monoclinic TiHf₂CN₂ (Pm) | PBEsol | mean bond length between the Ti site and its 6 nearest neighbours 2.212 angstrom
tetragonal SiTi (I4̄m2), with the lattice vectors of SiGa | PBEsol | mean bond length between the Ti site and its 6 nearest neighbours 2.610 angstrom
Ti2TaNbO8 (C2/m) | PBE | mean bond length between the Ti site and its 6 nearest neighbours 2.011 angstrom